## Ag3Al (C2/m)
DFT (r2SCAN) results
cell volume per atom: 16.6 Å3/atom